{"formula": "CoGa3Mn4", "sg": "Im-3m, cubic", "xc": "r2SCAN", "modulus of elasticity in shear [GPa]": 55, "elastic modulus (E) [GPa]": 142}
{"formula": "As3Ba2KMn2", "sg": "Cmcm, orthorhombic", "xc": "r2SCAN", "modulus of elasticity in shear [GPa]": 20, "elastic modulus (E) [GPa]": 51}
{"formula": "Mn3Pd", "sg": "P-4m2", "xc": "r2SCAN", "modulus of elasticity in shear [GPa]": 48, "elastic modulus (E) [GPa]": 124}
{"formula": "Cd4CuO5", "sg": "C2/m, monoclinic", "xc": "r2SCAN+U", "modulus of elasticity in shear [GPa]": 50, "elastic modulus (E) [GPa]": 135}
{"formula": "AgSbSe", "sg": "Pbca, orthorhombic", "xc": "r2SCAN+rVV10", "modulus of elasticity in shear [GPa]": 14, "elastic modulus (E) [GPa]": 38}
{"formula": "NiCO3·5H2O", "sg": "P-1, triclinic", "xc": "r2SCAN+rVV10", "modulus of elasticity in shear [GPa]": 15, "elastic modulus (E) [GPa]": 41}
{"formula": "F7Mn2Mo", "sg": "P21, monoclinic", "xc": "r2SCAN+U", "modulus of elasticity in shear [GPa]": 17, "elastic modulus (E) [GPa]": 44}
{"formula": "CNScSi", "sg": "P63mc, hexagonal", "xc": "r2SCAN", "modulus of elasticity in shear [GPa]": 137, "elastic modulus (E) [GPa]": 334}
{"formula": "NOsRe3", "sg": "P-6m2, hexagonal", "xc": "r2SCAN", "modulus of elasticity in shear [GPa]": 230, "elastic modulus (E) [GPa]": 583}
{"formula": "trigermanium tetranitride", "sg": "P-3m1, trigonal", "xc": "r2SCAN", "modulus of elasticity in shear [GPa]": 73, "elastic modulus (E) [GPa]": 175, "measured": "Ge3N4 (γ, spinel, Fd-3m): shear modulus 141 GPa (nanoindentation)"}
{"formula": "potassium metasilicate", "sg": "Cmcm, orthorhombic", "xc": "r2SCAN", "modulus of elasticity in shear [GPa]": 25, "elastic modulus (E) [GPa]": 64}
{"formula": "N2TiV", "sg": "R-3m, rhombohedral", "xc": "r2SCAN", "modulus of elasticity in shear [GPa]": 193, "elastic modulus (E) [GPa]": 468}